Calculated properties

According to r²SCAN, Zn₄P₆N₁₂Se [I-43m] (for T = 300 K) has a cutoff frequency for 50% of the phonon heat transport in 100 nm grains of 122 cm-1 and a cutoff frequency for 90% of the phonon heat transport in 100 nm grains of 444 cm-1.
At the r²SCAN level, La3Al5S12 [Ia-3d] (at 300 K) shows a cutoff frequency for 50% of the phonon heat transport in 100 nm grains of 46 cm-1 and a cutoff frequency for 90% of the phonon heat transport in 100 nm grains of 193 cm-1.
At the r²SCAN level, Ca3Ga2Si3O12 [Ia-3d] (at 600 K) shows a cutoff frequency for 50% of the phonon heat transport in 100 nm grains of 91 cm-1 and a cutoff frequency for 90% of the phonon heat transport in 100 nm grains of 262 cm-1.
According to r²SCAN, ThAsO₄F [C2/m] (for T = 300 K) has a cutoff frequency for 90% of the phonon heat transport in 100 nm grains of 241 cm-1.
At the r²SCAN level, Rh₂S₃O₁₂ [R-3] (for T = 600 K) shows a cutoff frequency for 90% of the phonon heat transport in 100 nm grains of 211 cm-1.
At the r²SCAN level, ThCa₂Si₈O₂₀ [I422] (for T = 300 K) shows a cutoff frequency for 50% of the phonon heat transport in 100 nm grains of 123 cm-1.
At the r²SCAN level, Ca₄DyO₁₀B₃ [Cm] (for T = 300 K) shows a cutoff frequency for 50% of the phonon heat transport in 100 nm grains of 90 cm-1 and a cutoff frequency for 90% of the phonon heat transport in 100 nm grains of 287 cm-1.
According to r2SCAN+rVV10, Ce3Au3Bi4 [I-43d] (at 300 K) has a cutoff frequency for 50% of the phonon heat transport in 100 nm grains of 29 cm-1 and a cutoff frequency for 90% of the phonon heat transport in 100 nm grains of 70 cm-1.
At the r²SCAN level, Sm2(CN2)3 [C2/m] (at 600 K) shows a cutoff frequency for 90% of the phonon heat transport in 100 nm grains of 245 cm-1.
According to r²SCAN, CoSb₃ skutterudite (for T = 300 K) has a cutoff frequency for 50% of the phonon heat transport in 100 nm grains of 59 cm-1 and a cutoff frequency for 90% of the phonon heat transport in 100 nm grains of 137 cm-1.
According to r2SCAN+U, MnFe₂Sb₂P₆O₂₄ [R-3] (for T = 300 K) has a cutoff frequency for 50% of the phonon heat transport in 100 nm grains of 93 cm-1.
According to r²SCAN, Ti2O(PO4)2 [P-1] (at 300 K) has a cutoff frequency for 90% of the phonon heat transport in 100 nm grains of 298 cm-1.
According to r2SCAN+U, quadruple perovskite Fe₄Cu₃PrO₁₂ (for T = 300 K) has a cutoff frequency for 50% of the phonon heat transport in 100 nm grains of 92 cm-1 and a cutoff frequency for 90% of the phonon heat transport in 100 nm grains of 247 cm-1.
At the r²SCAN level, MgS₂O₇ [P-1] (for T = 300 K) shows a cutoff frequency for 90% of the phonon heat transport in 100 nm grains of 202 cm-1.
At the r²SCAN level, Ga₂BaSiO₆ [C2/c] (for T = 300 K) shows a cutoff frequency for 50% of the phonon heat transport in 100 nm grains of 102 cm-1 and a cutoff frequency for 90% of the phonon heat transport in 100 nm grains of 295 cm-1.
At the r²SCAN level, Cu₇YO₁₂ [Im-3] (for T = 300 K) shows a cutoff frequency for 50% of the phonon heat transport in 100 nm grains of 96 cm-1 and a cutoff frequency for 90% of the phonon heat transport in 100 nm grains of 276 cm-1.
According to r²SCAN, V₄SrNa₂O₁₂ [P4/nbm] (for T = 300 K) has a cutoff frequency for 90% of the phonon heat transport in 100 nm grains of 309 cm-1.
According to r²SCAN, C₂HN₃ [Cmc2₁] (for T = 300 K) has a cutoff frequency for 90% of the phonon heat transport in 100 nm grains of 559 cm-1.
At the r2SCAN+rVV10 level, PdS₂O₈ [C2/m] (for T = 300 K) shows a cutoff frequency for 50% of the phonon heat transport in 100 nm grains of 88 cm-1 and a cutoff frequency for 90% of the phonon heat transport in 100 nm grains of 317 cm-1.
According to r2SCAN+U, NiCr₃S₆O₂₄ [R3] (for T = 300 K) has a cutoff frequency for 50% of the phonon heat transport in 100 nm grains of 59 cm-1 and a cutoff frequency for 90% of the phonon heat transport in 100 nm grains of 192 cm-1.
According to r²SCAN, K₂B₁₂H₁₂ [Fm-3] (for T = 600 K) has a cutoff frequency for 50% of the phonon heat transport in 100 nm grains of 46 cm-1.
According to r²SCAN, Zn₄B₆O₁₃ [I-43m] (for T = 300 K) has a cutoff frequency for 50% of the phonon heat transport in 100 nm grains of 105 cm-1 and a cutoff frequency for 90% of the phonon heat transport in 100 nm grains of 534 cm-1.
At the r²SCAN level, Ga₅La₃O₁₂ [Ia-3d] (for T = 300 K) shows a cutoff frequency for 50% of the phonon heat transport in 100 nm grains of 54 cm-1 and a cutoff frequency for 90% of the phonon heat transport in 100 nm grains of 163 cm-1.
At the r2SCAN+U level, CaNiP4O12 [C2/c] (at 300 K) shows a cutoff frequency for 90% of the phonon heat transport in 100 nm grains of 223 cm-1.
At the r²SCAN level, skutterudite IrP₃ (for T = 600 K) shows a cutoff frequency for 50% of the phonon heat transport in 100 nm grains of 94 cm-1 and a cutoff frequency for 90% of the phonon heat transport in 100 nm grains of 178 cm-1.
According to r²SCAN, AlAsO4 [I-4] (at 300 K) has a cutoff frequency for 50% of the phonon heat transport in 100 nm grains of 82 cm-1 and a cutoff frequency for 90% of the phonon heat transport in 100 nm grains of 183 cm-1.
At the r²SCAN level, AlLiB₂O₅ [C2/c] (for T = 300 K) shows a cutoff frequency for 90% of the phonon heat transport in 100 nm grains of 249 cm-1.
At the r²SCAN level, Ta₇NdO₁₉ [P-6c2] (for T = 300 K) shows a cutoff frequency for 50% of the phonon heat transport in 100 nm grains of 81 cm-1.
According to r²SCAN, CuSeO4 [P-1] (at 300 K) has a cutoff frequency for 50% of the phonon heat transport in 100 nm grains of 72 cm-1 and a cutoff frequency for 90% of the phonon heat transport in 100 nm grains of 219 cm-1.
At the r2SCAN+U level, quadruple perovskite Fe₄Cu₃HoO₁₂ (for T = 300 K) shows a cutoff frequency for 50% of the phonon heat transport in 100 nm grains of 147 cm-1 and a cutoff frequency for 90% of the phonon heat transport in 100 nm grains of 514 cm-1.
According to r²SCAN, ZrTaP₃O₁₂ [R3c] (for T = 300 K) has a cutoff frequency for 50% of the phonon heat transport in 100 nm grains of 83 cm-1 and a cutoff frequency for 90% of the phonon heat transport in 100 nm grains of 248 cm-1.
At the r²SCAN level, WNa₃O₄Cl [P4/nmm] (for T = 300 K) shows a cutoff frequency for 90% of the phonon heat transport in 100 nm grains of 319 cm-1.